With PBE0-D3(BJ), we obtain for gaseous Ga(Me-amd) (Me-amd: N,N'-dimethylacetamidinato) a molecular dipole moment of 2.85 D, a HOMO level of -5.66 eV, a computed H-L gap of 4.71 eV, a ZPE of 340.9 kJ/mol, a standard molar entropy at 298 K of 411 J/(mol K) and a harmonic frequency of the strongest IR band of 1590 1/cm. Calculations on one He atom in a-SiOCN (11 at.% H, Si₄₀O₄₀N₁₈C₁₀H₁₄ supercell) (at one cell's bottleneck, in a ring of 11 Si, 2 C, 2 N and 7 O atoms, centred 2.25 Å from the nearest atom of the undisturbed glass, closest contact He to H 2.28 Å, at the transition state) with r2SCAN+rVV10 (remark: the glass is a bond-switching model) yield a guest harm. vib. freq. (highest, glass fixed) of 220 1/cm and a 2nd highest harmonic frequency of the guest (host atoms fixed) of 180 1/cm. Calculations on a Ge atom occupying a Se lattice site in 2H-MoSe₂ (P6₃/mmc) with DD-RSH-CAM yield a highest stable charge state of 0.00 e and a minimum stable charge q_min of -2 e. Calculations on a Ru atom occupying a Hf lattice site in monoclinic HfO₂ (P2₁/c) (charge +2, spin 1, about C1 symmetry, nucleus: O with 1 Ru at 1.91 Å and 2 Hf at 2.19 Å, 1.91 Å from the atom with the most spin) with HSE06 hybrid DFT yield an oxygen-17 hyperfine interaction tensor eigenvalue closest to zero of -0.62 MHz, a ¹⁷O HFC principal value Aii (second largest in magnitude) of 11.6 MHz, an oxygen-17 hyperfine interaction tensor eigenvalue farthest from zero of -37.1 MHz and a core spin-polarisation contribution to A_iso(¹⁷O) of 14.5 MHz. Calculations on a Hf atom (bonded to 5 O at 2.09 to 2.20 Å and 1 B at 2.36 Å; bonded to the added B; 2.7 Å into the orthorhombic Hf0.5Zr0.5O2 from the electrode's outer plane that the polarization points towards) at interstitial B (1.6 Å into the orthorhombic Hf0.5Zr0.5O2 from the electrode's outer plane that the polarization points towards) in a stack of TiN(111)/o-Hf₀.₅Zr₀.₅O₂/TiN(111) capacitor with 5.6 excess O atoms/nm² with PBEsol ΔSCF on r2SCAN geometries (remark: atoms' shifts narrowly missed their lab check; one small model of the interface; the oxide has a head-to-head domain wall; includes a wider rearrangement of the stack; atoms move off their sites; without the defect, a final state screened by an electron from the metal, up to 1 eV under the poorly screened one; a final state screened by an electron from the metal, up to 1 eV under the poorly screened one; the frozen core made Hf's shifts 21% too large in test molecules) yield a Hf 4f core-level shift relative to the same atom in the defect-free structure of -0.94 eV, a Hf 4f chemical shift due to initial-state effects, relative to the same atom in the defect-free system of -0.60 eV and a contribution of final-state screening to the hafnium 4f XPS shift compared with the same atom without the defect of -0.34 eV. Calculations on a perovskite cell of 4 SrTiO₃ units with 1 of its titanium atoms replaced by hafnium ((001) film coherently strained to LaNiO₃, space group P4, pseudocubic axes a ≤ b, single domain, 0 K, constant strain) with r2SCAN+rVV10 with PBEsol's Born charges and ε∞ (remark: this method missed its lab check; for one orientation of the dopants; the cell is polar, so this may be a frozen ferroelectric's response; omits the quantum motion that keeps real SrTiO3 non-polar) yield an out-of-plane dielectric constant between fields of ±1 MV/cm of 39.9, a P_ind normal to the film (E = 1 MV/cm, stiffer sense) of 3.29 μC/cm2 and an out-of-plane energy storage density at 1 MV/cm (stiffer polarity) of 1.60 J/cm³. With r2SCAN ΔSCF, we obtain for an In atom (neighbours O at 2.05, 2.19, 2.21, 2.31 and 2.49 Å; H at 1.84 Å; nearest metal In at 2.94 Å; 1.84 Å from the defect) at an O vacancy holding one H (charge -1; as H on metal; the missing O was bonded to 2 In and 2 Zn; nearest metals In at 2.2 Å, In at 2.2 Å, Zn at 2.5 Å, Zn at 2.9 Å and Zn at 3.0 Å) in amorphous In-Ga-Zn oxide (In:Ga:Zn = 2:1:2) (remark: not checked against measurements; a learned potential made the glass; it may ionize in a larger cell; metals trap two of the electrons, and in HSE06 such forms are almost never as stable as charge +1; includes a lasting rearrangement of the glass; without the cell's charged background, about 0.2 eV higher per unit of positive charge) an EB(In 3d) − ⟨EB(In 3d, defect-free film)⟩ of -0.20 eV. Calculations on an isolated Be⁰–Hf⁰ atom pair (lowest-energy state found, ratio of the interatomic potential to the unscreened nuclear repulsion) with scalar-relativistic r2SCAN (remark: not checked against measurements) yield a screening function at an interatomic distance of 0.45 Å of 0.0687, a screening function at an interatomic distance of 0.5 Å of 0.0556 and a screening function at an interatomic distance of 0.6 Å of 0.0376. Calculations on a C atom (in C3H10HfNO2; bonded to 2 H, N and C) of the adsorbed product of the step O-Hf(NEtMe)2(OH)* + H2O → O-Hf(NEtMe)(OH)2* + HNEtMe (earlier: Hf(NEtMe)4 binds at O-H and loses NEtMe as HNEtMe, then H2O replaces the grafted group's NEtMe with OH, releasing HNEtMe) on α-cristobalite SiO2(101) with 4.9 single silanols per nm² (coverage 0.61 per nm²) with r2SCAN+rVV10 (remark: the product may have lower forms) yield a smallest bond length d(C–H) of 1.09 Å, a longest C–H bond length of 1.10 Å, a carbon–nitrogen bond length of 1.46 Å, an interatomic distance between bonded C atoms of 1.53 Å and a Δz above the uppermost heavy atom of the adsorbate-free surface of 3.8 Å. Calculations on CH₂C(CH)C(CH₂)CH₂/RuAl(100) (Al-terminated) with RPBE//rev-vdW-DF2 (remark: the same calculation in rev-vdW-DF2 missed its lab check) yield a reaction energy of formation from gaseous CH₄ and gaseous H₂ of 7.62 eV. With r2SCAN meta-GGA, we obtain for a W–O defect pair (W_In–Oᵢ) in monoclinic indium gallium zinc oxide InGaZnO₄ (P2/m) (Ga and Zn ordered in rows, charge +3, C1 symmetry, local vibrational mode: the only one found about its light atoms, mainly a stretch of O-O) (remark: its lab check passed, but had no case like this; further local modes may be missing) a harmonic frequency of 987 1/cm, a harmonic wavenumber after ¹⁶O → ¹⁸O isotopic substitution of the defect's oxygen of 956 1/cm and a localized-mode frequency in the harmonic approximation with an O at 1.43 Å from the defect's O labeled as ¹⁸O rather than ¹⁶O of 964 1/cm. With a collision-limit estimate on ωB97M-V//PBE0-D3(BJ), we obtain for the gas-phase reaction NHI2 → NI2 + H (remark: not checked against measurements) a log10(k∞,max/s⁻¹) at 200 °C of -23.8, a log10(k∞,max/s⁻¹) at 300 °C of -16.7 and a log10(k∞,max/s⁻¹) at 400 °C of -11.8.